First-principles data

PBEsol run on CrRu2 (C2/m), (001) surface, 6.0 Å film (remark: doubtful) finished: magnetic moment = 0.4 μB/atom
PBEsol run on TiFeP (Pnma), (001) surface, 13.4 Å film finished: magnetic moment = 0.2 μB/atom
HSEsol run on orthorhombic CrHf2N3(001) surface (Immm, No. 71), 13.8 Å thick film finished: magnetic moment = 0.5 μB/atom
PBEsol run on orthorhombic Co5Ti6W (Immm, No. 71) finished: magnetic moment = 0.2 μB/atom
PBEsol run on monoclinic Au6Co2Pd (C2/m, No. 12) finished: magnetic moment = 0.4 μB/atom
r²SCAN run on Fe3Co2Pt4Ni (Pmm2), (110) surface, 6.4 Å film finished: magnetic moment = 1.6 μB/atom
PBEsol run on Heusler AlFe2Ti(110) surface, 4.1 Å thick film (remark: doubtful) finished: magnetic moment = 0.5 μB/atom
r2SCAN+rVV10 run on monoclinic Co2Fe8Si(100) surface (C2/m, No. 12), 13.7 Å thick film finished: magnetic moment = 2.3 μB/atom
r²SCAN run on Co3Cu (P4/mmm), (110) surface, 3.5 Å film finished: magnetic moment = 1.5 μB/atom
LDA run on Fe2RhTi, film, in (110) orientation,, thickness ~8 Å, Os replacing the outermost Fe atoms finished: magnetic moment = 0.6 μB/atom
optB88-vdW run on tetragonal Co2Fe3Pd (P4/mmm, No. 123) finished: magnetic moment = 2.0 μB/atom
HSE06 run on MnCo5 (P4/mmm), (110) surface, 5.2 Å film finished: magnetic moment = 2.2 μB/atom
r²SCAN run on orthorhombic FePd5(010) surface (Cmmm, No. 65), 17.2 Å thick film finished: magnetic moment = 0.8 μB/atom
PBEsol run on tetragonal Co2FeNi2 (I4mm, No. 107) finished: magnetic moment = 1.4 μB/atom
MGGAC run on cubic CrSbSe (P2_13, No. 198) finished: magnetic moment = 1.0 μB/atom
r2SCAN+D3(BJ) run on NpO2F2 (R-3m), sheet, 2 layers finished: magnetic moment = 0.2 μB/atom
r2SCAN+rVV10 run on rhombohedral AuNiPd2(11-20) surface (R-3m, No. 166), 5.5 Å thick film finished: magnetic moment = 0.4 μB/atom
PBEsol run on orthorhombic Co5FeMn6(001) surface (Immm, No. 71), 17.8 Å thick film finished: magnetic moment = 1.9 μB/atom
HSE06 run on TaCo3 (P63/mmc), (0001) surface, 8.2 Å film finished: magnetic moment = 0.6 μB/atom
PBEsol+U run on InMnVF6 (P312), (11-20) surface, 11.0 Å film finished: magnetic moment = 0.8 μB/atom
BLYP run on GeMn2, film, in (10-10) orientation,, ≈14-Å-thick layer finished: magnetic moment = 1.5 μB/atom
PBEsol run on orthorhombic Mn2O8SSe (Amm2, No. 38) finished: magnetic moment = 0.8 μB/atom
PBEsol run on Rh2NiSn (Fm-3m), (110) surface, 6.5 Å film finished: magnetic moment = 0.4 μB/atom
r²SCAN run on monoclinic Pt3S3Se5V (Cm, No. 8) finished: magnetic moment = 0.1 μB/atom
r²SCAN run on CeSbTe, film, in (001) orientation,, thickness ~9 Å, Se replacing the outermost Te atoms finished: magnetic moment = 0.3 μB/atom
PBEsol run on hexagonal Au3V(0001) surface (P6_3/mmc, No. 194), 4.6 Å thick film (remark: not the ground state) finished: magnetic moment = 0.7 μB/atom
r²SCAN run on SmRu2Si2 (I4/mmm), (100) surface, 4.2 Å film finished: magnetic moment = 1.1 μB/atom
optB88-vdW run on hexagonal MnSn2Y6 (P-62m, No. 189) finished: magnetic moment = 0.0 μB/atom
HSE06 run on orthorhombic Au2Co3InNi10 (Pmmm, No. 47) finished: magnetic moment = 0.8 μB/atom
r2SCAN+D3(BJ) run on rhombohedral Ba6N6ORu2 (R-3, No. 148) finished: magnetic moment = 0.1 μB/atom
LDA run on tetragonal Co5Ru4 (I4/mmm, No. 139) finished: magnetic moment = 0.0 μB/atom
HSE06 run on K2MnI5Cl (I4mm) finished: magnetic moment = 0.3 μB/atom